DFT results

r2SCAN ΔSCF gives a Zn atom (neighbours O at 1.90, 1.91 and 1.98 Å; H at 1.70 Å; nearest metal Ga at 2.94 Å; 1.7 Å from the defect) at an O vacancy holding one H (charge -1; as H on metal; the missing O was bonded to 1 In, 1 Ga and 1 Zn; nearest metals Zn at 2.0 Å, In at 2.1 Å, Ga at 2.2 Å, Ga at 2.6 Å and Ga at 2.9 Å) in InGaZnO4 with an amorphous structure (remark: not checked against measurements; a learned potential made the glass; it may ionize in a larger cell; metals trap two of the electrons, and in HSE06 such forms are almost never as stable as charge +1; without the cell's charged background, about 0.2 eV higher per unit of positive charge) a core-level Zn 2p binding-energy shift (relative to its element's mean in the defect-free film) of -0.12 eV.